Calculated properties

Calculations on the gas-phase reaction Cu4Cl4 → 4 CuCl with RPBE//PBE0-D3(BJ) (remark: not checked against measurements) yield a ΔH_d at 298 K (dissociation) of 643.9 kJ mol⁻¹.
With CCSD(T)//PBE0-D3(BJ), we obtain for the gas-phase reaction [InH]2 → 2 InH (remark: not checked against measurements) an enthalpy change of dissociation at 298 K of 111.9 kJ mol⁻¹.
With PBE0-D3(BJ), we obtain for the gas-phase reaction Cu3Cl3 → 3 CuCl (remark: not checked against measurements) a ΔH_d at 298 K (dissociation) of 536.5 kJ mol⁻¹ and a ΔrS at 298 K, 1 bar of 306 J/(mol K).
With ωB97M-V//PBE0-D3(BJ), we obtain for the gas-phase reaction [Ga(SiH3)3]2 → 2 Ga(SiH3)3 (remark: not checked against measurements) an enthalpy change of dissociation at 298 K of 89.6 kJ mol⁻¹, a Δ_rG (298 K, 1 bar) of 20 kJ mol⁻¹, a Δ_rG (500 K, 1 bar) of -27 kJ mol⁻¹ and a Δ_rG (700 K, 1 bar) of -73 kJ mol⁻¹.
Calculations on the gas-phase reaction [AlH2(SH)]2 → 2 AlH2(SH) with PBE0-D3(BJ) (remark: not checked against measurements) yield an enthalpy change of dissociation at 298 K of 168.0 kJ mol⁻¹ and a molar reaction entropy Δ_rS_m at 298 K and 1 bar of 183 J/(mol K).
With PBE0-D3(BJ), we obtain for the gas-phase reaction Ta2Cl10 → 2 TaCl5 (remark: not checked against measurements) a ΔH_d at 298 K (dissociation) of 58.1 kJ mol⁻¹ and a ΔrS at 298 K, 1 bar of 186 J/(mol K).
With ωB97M(2)//PBE0-D3(BJ), we obtain for the gas-phase reaction [Ga(NEtMe)3]2 → 2 Ga(NEtMe)3 (remark: not checked against measurements) an enthalpy change of dissociation at 298 K of 172.7 kJ mol⁻¹.
Calculations on the gas-phase reaction [Sr(OEt)2]2 → 2 Sr(OEt)2 with PBE0-D3(BJ) (remark: not checked against measurements) yield an enthalpy change of dissociation at 298 K of 234.7 kJ mol⁻¹ and a molar reaction entropy Δ_rS_m at 298 K and 1 bar of 207 J/(mol K).
Calculations on the gas-phase reaction [InH2(OEt)]2 → 2 InH2(OEt) with r2SCAN-D4//PBE0-D3(BJ) (remark: not checked against measurements) yield an enthalpy change of dissociation at 298 K of 209.2 kJ mol⁻¹.
Calculations on the gas-phase reaction [Ga(NH2)]2 → 2 Ga(NH2) with CCSD(T)//PBE0-D3(BJ) (remark: not checked against measurements) yield an enthalpy change of dissociation at 298 K of 82.6 kJ mol⁻¹.
With PBE0-D3(BJ), we obtain for the gas-phase reaction [BH2(OMe)]2 → 2 BH2(OMe) (remark: not checked against measurements) an enthalpy change of dissociation at 298 K of 50.7 kJ mol⁻¹ and a molar reaction entropy Δ_rS_m at 298 K and 1 bar of 188 J/(mol K).
With PBE0-D3(BJ), we obtain for the gas-phase reaction [Ga(iPr)3]2 → 2 Ga(iPr)3 (remark: the dimer is a loose pair) an enthalpy change of dissociation at 298 K of 32.4 kJ mol⁻¹ and a molar reaction entropy Δ_rS_m at 298 K and 1 bar of 179 J/(mol K).
With ωB97M-V//PBE0-D3(BJ), we obtain for the gas-phase reaction [NbF5]2 → 2 NbF5 (remark: not checked against measurements) an enthalpy change of dissociation at 298 K of 93.3 kJ mol⁻¹, a Δ_rG (298 K, 1 bar) of 42 kJ mol⁻¹, a Δ_rG (500 K, 1 bar) of 5 kJ mol⁻¹ and a Δ_rG (700 K, 1 bar) of -30 kJ mol⁻¹.
With ωB97M-V//PBE0-D3(BJ), we obtain for the gas-phase reaction [Sr(NH2)2]2 → 2 Sr(NH2)2 (remark: not checked against measurements) an enthalpy change of dissociation at 298 K of 285.5 kJ mol⁻¹, a Δ_rG (298 K, 1 bar) of 233 kJ mol⁻¹, a Δ_rG (500 K, 1 bar) of 196 kJ mol⁻¹ and a Δ_rG (700 K, 1 bar) of 160 kJ mol⁻¹.
With CCSD(T)//PBE0-D3(BJ), we obtain for the gas-phase reaction [YF3]2 → 2 YF3 (remark: not checked against measurements) an enthalpy change of dissociation at 298 K of 265.0 kJ mol⁻¹.
Calculations on the gas-phase reaction [Zn(vinyl)2]2 → 2 Zn(vinyl)2 with PBE0-D3(BJ) (remark: not checked against measurements; the dimer is a loose pair) yield an enthalpy change of dissociation at 298 K of 45.2 kJ mol⁻¹ and a molar reaction entropy Δ_rS_m at 298 K and 1 bar of 182 J/(mol K).